Computed values

Q: What does GGA-PBEsol give for NbCoPb (F-43m)?
A: The electron band mass is 1.33 m_0.

Task: estimate the mTASK result for rhombohedral CdO2Sr (R-3m).
Answer: electron band mass 0.34 m_0

Task: estimate the EV93 result for CsBeCl$_{3}$ (#36).
Answer: electron band mass 0.48 m_0

Q: What does GGA-PBEsol give for Ag$_{2}$TiS$_{3}$ (#9) (remark: doubtful)?
A: The electron band mass is 1.08 m_0.

Task: estimate the rVV10 result for HfPt$_{2}$S$_{4}$Se$_{2}$ (#164).
Answer: electron band mass 0.63 m_0

Task: estimate the r²SCAN result for Li2LaBiSe3S (Pm).
Answer: electron band mass 0.37 m_0

Q: What does TASK give for Mg$_{2}$KInS$_{4}$ (#121)?
A: The electron band mass is 0.42 m_0.

Task: estimate the MS1 result for BaCaF$_{2}$Br$_{2}$ (#99).
Answer: electron band mass 0.61 m_0

Q: What does r²SCAN give for CuAg3Br4 (P-43m)?
A: The electron band mass is 0.21 m_0.

Q: What does GGA-PBEsol give for BGaAlP$_{3}$ (#156) (remark: doubtful)?
A: The electron band mass is 0.38 m_0.

Q: What does r2SCAN+D3(BJ) give for SbAs$_{3}$O$_{2}$S$_{4}$ (#8) (remark: doubtful)?
A: The electron band mass is 0.78 m_0.

Q: What does HSE give for Ag2CdSiTe4 (I-42m)?
A: The electron band mass is 0.11 m_0.